Calculated properties

One impact of a neutral 75 eV Ar atom on pristine Si(100) in the p(2×2) asymmetric-dimer structure (incident along the normal, aimed at a point 0.1 Å from the highest Si atom, on a line that passes 0.10 Å from Si at the top and 1.82 Å from Si 1.4 Å below the top, slab at 0 K, depths below the host's highest atom, negative above it) was studied in r²SCAN molecular dynamics (remark: one trajectory, not a mean), where its distance from the projectile to its nearest atom (at 25.6 fs) equals 2.59 Å, its distance from the projectile to its nearest atom (at 48.5 fs) equals 2.59 Å, its distance from the projectile to its nearest atom (at 123 fs) equals 3.19 Å, its distance from the projectile to its nearest atom (at 207 fs) equals 3.23 Å, its distance from the projectile to its nearest atom (at 276 fs) equals 3.46 Å and its distance from the projectile to its nearest atom (at 333 fs) equals 3.65 Å.
One impact of a neutral 25 eV Ar atom on bare W(110) (incident along the normal, on a line that passes 1.57 Å from W at the top and 1.69 Å from W at the top, slab at 0 K, depths below the host's highest atom, negative above it) was studied in r²SCAN molecular dynamics (remark: one trajectory, not a mean), where its distance from the projectile to its nearest atom (at 1.2 fs) equals 4.27 Å, its distance from the projectile to its nearest atom (at 7.1 fs) equals 3.67 Å, its distance from the projectile to its nearest atom (at 13 fs) equals 3.10 Å, its distance from the projectile to its nearest atom (at 19.1 fs) equals 2.56 Å, its distance from the projectile to its nearest atom (at 25.4 fs) equals 2.09 Å and its distance from the projectile to its nearest atom (at 33 fs) equals 1.80 Å.
One impact of a neutral 4 eV Xe atom on bare Pt(111) slab (incident at 45° from the normal, on a line that passes 0.94 Å from Pt at the top and 1.90 Å from Pt at the top, slab at 0 K, depths below the host's highest atom, negative above it) was studied in r²SCAN molecular dynamics (remark: one trajectory, not a mean), where its distance from the projectile to its nearest atom (at 1.3 fs) equals 4.47 Å, its distance from the projectile to its nearest atom (at 27.2 fs) equals 3.91 Å, its distance from the projectile to its nearest atom (at 53.6 fs) equals 3.36 Å, its distance from the projectile to its nearest atom (at 80.1 fs) equals 2.86 Å, its distance from the projectile to its nearest atom (at 107.3 fs) equals 2.46 Å and its distance from the projectile to its nearest atom (at 125.1 fs) equals 2.37 Å.